Calculated properties

Within HSE06 hybrid DFT, the Be_Al–C_N complex in AlN (charge +1, spin 1/2, about Cs symmetry, nucleus: Al with 4 N at 1.88 to 1.90 Å, 4.93 Å from the atom with the most spin, mean of 2 alike) (remark: this charge is never the stable one; the isotropic part lacks core polarization) is found to have an isotropic component of the aluminum-27 hyperfine interaction of 7.19 MHz and a ²⁷Al dipolar hyperfine coupling b (A_∥ = a_iso + 2b) of 1.09 MHz.
Within PBEsol on HSE06 geometries, B on C's site next to interstitial F in 4H-SiC (space group P63mc) (4H polytype, charge -1, spin 1/2, on the quasi-cubic site of C, about Cs symmetry, nucleus: Si with 3 C at 1.88 to 1.90 Å and 1 B at 1.91 Å, 1.91 Å from the atom with the most spin) (remark: this charge is never the stable one; the isotropic part lacks core polarization) is found to have an isotropic hyperfine constant a(²⁹Si) of -26.7 MHz and an A_dip(²⁹Si) (A∥ = A_iso + 2A_dip) of -9.01 MHz.
The Cl_O–Nb_Zr complex in m-ZrO2 (charge +1, spin 1/2, on the O site with 3 Zr at a mean 2.09 Å, about C1 symmetry, nucleus: Nb with 6 O at 2.03 to 2.20 Å and 1 Cl at 2.37 Å, part of the defect and with the most spin) was studied in HSE06 hybrid DFT (remark: transition-metal guests' couplings missed their lab check; much of the isotropic part may be the PAW potential's error; the PAW potential put a test molecule's isotropic part far off; the orbital term is left out, and may be large), where its smallest-magnitude ⁹³Nb A-tensor eigenvalue equals -90.7 MHz, its ⁹³Nb principal hyperfine coupling constant of intermediate magnitude equals -240 MHz, its largest-magnitude ⁹³Nb A-tensor eigenvalue equals -414 MHz and its core-polarization contribution to the ⁹³Nb isotropic hyperfine coupling constant equals -46.6 MHz.
Within DD-PBE0 on HSE06 geometries, N on O's site next to N on O's site in InGaZnO4 (space group P2/m) (Ga and Zn ordered in rows, charge +2, spin 1, on the O site with 2 Ga and 2 Zn at a mean 1.99 Å and the O site with 3 In and 1 Zn at a mean 2.12 Å, about C1 symmetry, nucleus: O with 2 Ga at 1.90 to 1.96 Å and 2 Zn at 2.02 to 2.10 Å, 3.64 Å from the atom with the most spin) (remark: the ground state is unsure) is found to have an isotropic ¹⁷O hyperfine constant A_iso of -6.36 MHz, an A_dip(¹⁷O) (A∥ = A_iso + 2A_dip) of -1.42 MHz, an oxygen-17 quadrupole coupling constant (QCC) of 3.52 MHz and a site spin magnetisation (Voronoi-cell integration) of 0.015 electrons.